Calculated properties

According to r2SCAN+D3(BJ)+SOC, substitutional indium on the gold site (InAu) (8-fold site) in tetragonal Au₃NbZr₄ [P4/mmm, tetragonal] (substitution level 1/12) (remark: doubtful: it includes the strain energy of another functional's geometry) has a substitutional energy of 0.47 eV.

At the rev-vdW-DF2 level, Cs2LiSb [Cmcm] shows an average electron effective mass of 0.17 mₑ.